Calculated properties

| Formula | System | Method | Remark | Intrinsic switching field from the maximum slope of the energy path, forward [MV/cm] | Intrinsic coercive field for backward switching, from the steepest slope of the energy path [MV/cm] |
|---|---|---|---|---|---|
| zinc- and hafnium-codoped wurtzite AlN, with 16.7% and 16.7% of cation sites occupied, respectively | stress-free, one quasi-random Al32Zn8Hf8N48 cell, uniform polarization reversal through the layered hexagonal structure | PBEsol | the same calculation in r2SCAN+rVV10 missed its lab check; real films switch at far lower fields | 17.0 | 16.8 |
| polar orthorhombic (Pca21) HfO2 | (101) film at -3% biaxial strain, uniform polarization reversal with oxygen crossing the cation planes, through Pbcm | PBEsol | the same calculation in r2SCAN+rVV10 missed its lab check; real films switch at far lower fields | 15.1 | 15.1 |
| wurtzite AlN with Sc on 25% of the cation sites, with the dopants filling adjacent basal planes in turn | stress-free, Al36Sc12N48 cell, uniform polarization reversal through the layered hexagonal structure | PBEsol | the same calculation in r2SCAN+rVV10 missed its lab check; real films switch at far lower fields | 19.9 | 19.9 |
| wurtzite GaN with B on 8.33% of the cation sites | (0001) film at -3% biaxial strain, one quasi-random Ga44B4N48 cell, uniform polarization reversal through the layered hexagonal structure | PBEsol | the same calculation in r2SCAN+rVV10 missed its lab check; real films switch at far lower fields | 56.3 | 57.2 |
| polar orthorhombic (Pca21) ZrO2 with Sc on 6.25% of the cation sites and compensating vacancies on 1.56% of the O sites | (001) film at +3% biaxial strain, one quasi-random Zr30Sc2O63 cell, uniform polarization reversal with oxygen crossing the cation planes, through Pbcm | LDA | the same calculation in r2SCAN+rVV10 missed its lab check; real films switch at far lower fields | 13.7 | 13.5 |
| Ce-substituted Pca2₁ Hf0.5Zr0.5O2, 6.25% of cation sites | (111) film at -2% biaxial strain, one quasi-random Hf15Zr15Ce2O64 cell, uniform polarization reversal with oxygen crossing the cation planes, through Pbcm | r2SCAN | the same calculation in r2SCAN+rVV10 missed its lab check; real films switch at far lower fields | 16.6 | 15.9 |
| polar orthorhombic (Pca21) ZrO2 with Ca on 3.12% of the cation sites and compensating vacancies on 1.56% of the O sites | (001) film at +2% biaxial strain, one quasi-random Zr31CaO63 cell, uniform polarization reversal with oxygen crossing the cation planes, through Pbcm | PBEsol | the same calculation in r2SCAN+rVV10 missed its lab check; real films switch at far lower fields | 14.6 | 14.7 |
| polar orthorhombic (Pca21) Hf0.5Zr0.5O2 with Yb on 6.25% of the cation sites and compensating vacancies on 1.56% of the O sites | stress-free, one quasi-random Hf15Zr15Yb2O63 cell, uniform polarization reversal through the tetragonal structure | r2SCAN+rVV10 | this method missed its lab check; real films switch at far lower fields | 10.6 | 9.3 |
| polar orthorhombic (Pca21) HfO2 with Ba on 9.38% of the cation sites and compensating vacancies on 4.69% of the O sites | stress-free, one quasi-random Hf29Ba3O61 cell, uniform polarization reversal through the tetragonal structure | LDA | the same calculation in r2SCAN+rVV10 missed its lab check; a more distorted form of the stress-free polar phase is lower; the tetragonal structure is no minimum here, so the path may pass by others; real films switch at far lower fields | 36.8 | 16.3 |
| Ce-doped o-HfO2 (Pca2₁) at 12.5% cation substitution with clustered dopants | stress-free, Hf28Ce4O64 cell, uniform polarization reversal with the polar and spacer layers swapping roles | r2SCAN+rVV10 | this method missed its lab check; another path to the same state is lower; real films switch at far lower fields | 14.1 | 12.9 |
| polar orthorhombic (Pca21) HfO2 with uncompensated vacancies on 1.56% of the O sites | (001) film at -2% biaxial strain, Hf32O63 cell, uniform polarization reversal through the tetragonal structure | LDA | the same calculation in r2SCAN+rVV10 missed its lab check; real films switch at far lower fields | 19.4 | 19.4 |
| wurtzite-structure Al0.75Sc0.25N with 8.33% of its cation sites occupied by Y | stress-free, one quasi-random Al32Sc12Y4N48 cell, uniform polarization reversal through the layered hexagonal structure | r2SCAN | the same calculation in r2SCAN+rVV10 missed its lab check; real films switch at far lower fields | 17.8 | 16.4 |
| wurtzite-structure GaN with 16.7% of its cation sites occupied by B | (0001) film at +2% biaxial strain, one quasi-random Ga40B8N48 cell, uniform polarization reversal through the layered hexagonal structure | r2SCAN+rVV10 | this method missed its lab check; real films switch at far lower fields | 36.4 | 35.8 |
| Ti-substituted Pca2₁ HfO2, 6.25% of cation sites | (111) film at +2% biaxial strain, one quasi-random Hf30Ti2O64 cell, uniform polarization reversal with the polar and spacer layers swapping roles | r2SCAN+rVV10 | this method missed its lab check; real films switch at far lower fields | 10.5 | 10.5 |
| polar orthorhombic (Pca21) HfO2 with Gd on 3.12% of the cation sites and Nb on 3.12% of the cation sites | stress-free, one quasi-random Hf30GdNbO64 cell, uniform polarization reversal with oxygen crossing the cation planes, through Pbcm | PBEsol | the same calculation in r2SCAN+rVV10 missed its lab check; real films switch at far lower fields | 19.4 | 20.3 |
| polar orthorhombic (Pca21) HfO2 with Gd on 3.12% of the cation sites and Ta on 3.12% of the cation sites | stress-free, one quasi-random Hf30GdTaO64 cell, uniform polarization reversal with oxygen crossing the cation planes, through Pbcm | PBEsol | the same calculation in r2SCAN+rVV10 missed its lab check; real films switch at far lower fields | 19.6 | 20.5 |
| polar orthorhombic (Pca21) HfO2 with Sr on 3.12% of the cation sites and compensating vacancies on 1.56% of the O sites | (001) film at -1% biaxial strain, one quasi-random Hf31SrO63 cell, uniform polarization reversal with oxygen crossing the cation planes, through Pbcm | PBEsol | the same calculation in r2SCAN+rVV10 missed its lab check; real films switch at far lower fields | 21.0 | 20.2 |
| polar orthorhombic (Pca21) HfO2 with Ba on 3.12% of the cation sites and compensating vacancies on 1.56% of the O sites | (111) film at 0% biaxial strain, one quasi-random Hf31BaO63 cell, uniform polarization reversal through the tetragonal structure | r2SCAN+rVV10 | this method missed its lab check; the tetragonal structure is distorted; real films switch at far lower fields | 19.5 | 7.8 |
| Sn-substituted Pca2₁ ZrO2, 12.5% of cation sites | stress-free, one quasi-random Zr28Sn4O64 cell, uniform polarization reversal with oxygen crossing the cation planes, through Pbcm | LDA | the same calculation in r2SCAN+rVV10 missed its lab check; real films switch at far lower fields | 13.8 | 13.9 |
| ZrO2 (polar orthorhombic, Pca2_1) co-doped with Al on 3.12% and Y on 3.12% of cation sites, with charge-compensating vacancies on 1.56% of the O sublattice | stress-free, one quasi-random Zr30AlYO63 cell, uniform polarization reversal with oxygen crossing the cation planes, through Pbcm | r2SCAN | the same calculation in r2SCAN+rVV10 missed its lab check; real films switch at far lower fields | 12.8 | 12.6 |
| Si-substituted Pca2₁ Hf0.5Zr0.5O2, 6.25% of cation sites | stress-free, one quasi-random Hf15Zr15Si2O64 cell, uniform polarization reversal through the tetragonal structure | PBEsol | the same calculation in r2SCAN+rVV10 missed its lab check; the tetragonal structure is distorted; real films switch at far lower fields | 24.0 | 8.9 |
| polar orthorhombic (space group No. 29) HfO2 with Zr on 75% of cation sites, the dopants arranged to fill adjacent cation planes normal to c in turn | stress-free, Zr24Hf8O64 cell, uniform polarization reversal through the tetragonal structure | r2SCAN+rVV10 | this method missed its lab check; real films switch at far lower fields | 12.8 | 12.9 |
| polar orthorhombic (Pca21) HfO2 with Ca on 3.12% of the cation sites and compensating vacancies on 1.56% of the O sites | (001) film at -1% biaxial strain, one quasi-random Hf31CaO63 cell, uniform polarization reversal with oxygen crossing the cation planes, through Pbcm | PBEsol | the same calculation in r2SCAN+rVV10 missed its lab check; real films switch at far lower fields | 21.3 | 20.4 |
| polar orthorhombic (Pca21) HfO2 with La on 6.25% of the cation sites and Mo on 3.12% of the cation sites | stress-free, one quasi-random Hf29La2MoO64 cell, uniform polarization reversal with the polar and spacer layers swapping roles | r2SCAN+rVV10 | this method missed its lab check; another path to the same state is lower; real films switch at far lower fields | 12.1 | 12.1 |